Simulation summary

- CdS [R3m], (11-20) surface, 10.3 Å film: DFT (LDA) (remark: doubtful: it includes the strain energy of another functional's geometry) surface energy 0.51 J/m2
- Br2CsKO8 [R-3m]: SevenNet-l3i5 (machine-learned potential) formation energy -0.41 eV/atom
- Fe3As [P63/mmc], (10-10) surface, 8.7 Å film: DFT-r2SCAN density of states within about 0.2 eV of the Fermi level 0.584 states/eV per atom, spin polarisation near the Fermi level -33.17 %, largest spin moment on one atom 2.936 μB
- O14PbSrTi6 [Pm]: DFT-r2SCAN density 4.974 g/cm³, mean distance to the nearest neighbour 1.910 Å, lattice constant a 6.628 Å, lattice constant b 3.814 Å, lattice constant c 10.75 Å, β of the conventional cell 98.00 °
- BaGa2B2O7 [Cmcm], neutral B vacancy, 24-atom cell: BLYP calculated widest gap near the Fermi level 3.017 eV, calculated gap between filled and empty levels 0.000 eV
- Ag2CdCu3 [Cmmm]: DFT-r2SCAN volume 14.9 Å³/atom
- HfTi2SiO8 [P2], neutral Ti vacancy (site 2 of 2), 24-atom cell, from the pure elements: DFT-PBEsol formation energy 14.99 eV
- Mg2Se3TeZn2 [Cm]: SevenNet-0 (machine-learned potential) volume 26.8 Å³/atom
- CCaFe [P4/nmm]: DFT-PBEsol lowest optical phonon at the zone centre (negative if imaginary) 112.8 cm⁻¹
- BaMoNiO6Sr [F-43m]: AM05 formation energy -2.29 eV/atom
- In6LaY2 [P6/mmm], Y_In⁰, 27-site supercell: DFT-r2SCAN mean outward shift of the defect site's first shell of neighbours 0.059 Å, largest shift of a host atom 0.310 Å
- beryllium oxide [P63/m]: DFT-HSE06 calculated widest gap near the Fermi level 8.269 eV, calculated gap between filled and empty levels 8.269 eV [lab value: BeO (wurtzite, P63mc): band gap = 10.63 eV (77 K, direct)]
- BaCa4Zn [P4/mmm]: DFT-PBEsol (remark: without LO-TO splitting) highest zone-center phonon 182 cm-1
- PtRuW2 [I4/mmm]: AM05 density of states within about 0.4 eV of the Fermi level 0.516 states/eV per atom
- CaRhCoP2 [I-4m2], (100) surface, 3.9 Å film: DFT-r2SCAN work function 3.90 eV
- Ru3Ir [P-6m2], (11-20) surface, 4.0 Å film: vdW-DF-cx (remark: doubtful: it includes the strain energy of another functional's geometry) surface energy 3.97 J/m2